First-principles data

Crystal	Space group	System	Theory	Remark	Result
gaseous GeF4(thf)	-	name: tetrafluoro(tetrahydrofuran)germanium	binary-encounter-Bethe (BEB) theory on G0W0 levels//ωB97X-D3(BJ)	not checked against measurements	electron-impact ionization rate coefficient (Maxwellian electrons, kT = 2 eV) 1e-16 m³/s; electron-impact ionization rate coefficient (Maxwellian electrons, kT = 3 eV) 1.4e-15 m³/s; electron-impact ionization rate coefficient (Maxwellian electrons, kT = 5 eV) 1.3e-14 m³/s; electron-impact ionization rate coefficient (Maxwellian electrons, kT = 10 eV) 9.3e-14 m³/s
interstitial Ga near the interface of amorphous Al2O3 on amorphous InGaZn4O7	-	0.2 Å into the amorphous Al2O3 from interface 1, bonded to 4 O at charge +3, bonded to 3 O + 2 Zn at charge +1, Fermi level at the VBM of amorphous InGaZn4O7, against α-Ga	r²SCAN	one site in one model; includes a wider rearrangement of the stack; the defect moves or rebonds away from this site; not converged with the cell's size; its depth differs with its charge; not checked against measurements	formation energy (charge +3) -4.13 eV
bare Co(0001) slab	-	C atom (in CH3Zn; bonded to 3 H and Zn) of reacted ZnMe2 (split into CH3Zn (on Co) and CH3 (on Co)), coverage 1.19 × 10¹⁴ cm⁻²	RPBE ΔSCF on r2SCAN+rVV10 geometries	not checked against measurements; other products may be lower; the hole is probably overscreened in this small cell; a charge-transfer final state, so the main line may lie higher	core-level C 1s binding-energy shift (relative to C bonded to 3 H and Zn in gaseous ZnMe2, after adding the adsorbate-free surface's work function) -1.60 eV
amorphous gallium zinc oxide (Ga:Zn = 1:2 in atomic ratio) with interstitial hydrogen	-	independent structural model 5 with 156 atoms	HISS + transition-state theory with r2SCAN prefactors	a learned potential made the glass; the activation energy is too high, to judge by measurements	log10 of the defect's diffusivity in cm²/s (at 100 °C, Fermi level at the conduction band minimum, with trapping at charge -1) -26.9; log10 of the defect's diffusivity in cm²/s (at 200 °C, Fermi level at the conduction band minimum, with trapping at charge -1) -21.8; log10 of the defect's diffusivity in cm²/s (at 300 °C, Fermi level at the conduction band minimum, with trapping at charge -1) -18.4; log10 of the defect's diffusivity in cm²/s (at 400 °C, Fermi level at the conduction band minimum, with trapping at charge -1) -16.0
W (bcc) sigma-5 (310)[001] symmetric tilt boundary containing Ta	-	areal solute density 1/0.79 nm⁻²	RPBE	the same calculation in r2SCAN missed its lab check	segregation energy from a substitutional site in bulk W (negative if bound) (most stable site) -0.12 eV
iridium oxide (IrO2)	No. 136	K atom occupying an Ir lattice site (K_Ir)	RPBE on r2SCAN geometries	not checked against measurements	solution energy (against bulk K and bulk Ir) 2.08 eV
the aqueous cleavage of the Si-O bond of Si(OH)3-OPO(OH)2 (a cluster model of phosphosilicate glass) by water (helped by H3PO4)	-	3 further explicit waters, etchant at 1 mol/L, associative path	ωB97M-V/SMD//B3LYP-D4	this method missed its lab check	Gibbs energy barrier at 25 °C (largest rise from the reactants or any minimum reached first) 47.4 kJ/mol; log10 of the Eyring rate per bond in s⁻¹ (25 °C, 1 mol/L of etchant) 4.5
amorphous Ga-Zn oxide (Ga:Zn = 1:1)	-	Zn atom (bonded to 4 O at 1.94 to 2.14 Å) (the higher in coupling of 2 such), defect-free, quenched sample 4	HSE06 on r2SCAN geometries	such values missed their lab check; a learned potential made the glass	quadrupole coupling C_Q of ⁶⁷Zn 18.5 MHz
N_O substitutional defect near the Al2O3/GaN(0001) interface	-	1.8 Å from the N-face GaN (000-1) interface (interface 2) into the amorphous Al2O3, bonded to 3 Al	HSE	one site in one model; the defect moves or rebonds away from this site; this method missed its lab check	effective correlation energy U (charge 0) 0.59 eV
baddeleyite-type HfO2	-	Ca atom occupying a Hf lattice site complexed with a Cu interstitial (Ca_Hf–Cu_i), charge 0, spin 1/2, about C1 symmetry, nucleus: Hf with 7 O at 2.00 to 2.27 Å, 3.74 Å from the atom with the most spin	PBEsol on HSE06 geometries	hardly checked against measurements for such a metal; the isotropic part lacks core polarization	isotropic ¹⁷⁷Hf hyperfine coupling a 4.61 MHz; axial ¹⁷⁷Hf hyperfine coupling b (A∥ = a + 2b) 1.05 MHz
W diffusion along the Σ = 9 (114)[1-10] symmetric tilt boundary in body-centered cubic Mo	-	-	RPBE	the same calculation in r2SCAN missed its lab check	migration barrier of the pair of substitutional W and a vacancy on Mo sites (along [1-10]) 1.30 eV; migration barrier of the pair of substitutional W and a vacancy on Mo sites (along [22-1]) 1.30 eV; migration barrier of the W interstitial or interstitialcy (along [1-10]) 0.98 eV; migration barrier of the W interstitial or interstitialcy (along [22-1]) 1.07 eV
the reaction Mo(cyclo[CCHCHCHCH])* → Mo* + cyclo[CCHCHCHCH]* on Mo/Si-terminated tetragonal MoSi2(110)	-	-	harmonic transition-state theory on optB88-vdW//rev-vdW-DF2	the same calculation in rev-vdW-DF2 missed its lab check on barriers; DFT didn't follow the whole path	log10 of the forward rate constant in s⁻¹ (200 °C) -8.1; log10 of the forward rate constant in s⁻¹ (300 °C) -4.5; log10 of the forward rate constant in s⁻¹ (400 °C) -2.0; log10 of the backward rate constant in s⁻¹ (300 °C, per site at unit coverages) 7.9
RuAl	Pm-3m	Mn on Al's site, CsCl type structure, 108-site supercell	r²SCAN	-	magnetic moment of Mn 3.10 μB
gallium arsenide (GaAs)	-	Rh interstitial (Rh_i), total spin moment of 1 μB in the 0 charge state and 0 μB in the -1 charge state	DD-r2SCAN	one vibration describes it poorly; such values missed their lab check	Huang Rhys factor (charge 0, from the geometry of charge -1) 37; effective phonon energy (charge 0, along the 0/-1 configuration coordinate) 8 meV; Huang Rhys factor (charge -1, from the geometry of charge 0) 51; effective phonon energy (charge -1, along the 0/-1 configuration coordinate) 9 meV
single Pt atom adsorbed at the B step edge (triangular microfacet) of Zr(0001)	-	-	transition-state theory on r2SCAN+rVV10 with PBEsol's prefactor	this method missed its lab check on barriers; the slab's magnetism may be an artefact; only a scale, as the barrier is under 3 kT	rate per path of hopping along the step's foot (400 °C) 7e+10 s⁻¹
the reaction Ir(C2H4)2(acac)* → Ir(CH3C(O)CC(CH3)O)(C2H4)2* + H* on Ir(211) precovered with 4.4 Al per nm²	-	1.82 nm² cell, acac: acetylacetonate	harmonic transition-state theory on rev-vdW-DF2	this method missed its lab check on clean surfaces' barriers; the barrier may be far too high, as the path may not begin at the reactant's lowest pose; may be too fast, as any rise to the separated fragments isn't counted	log10 of the reaction probability per collision from the gas (300 °C) 0.0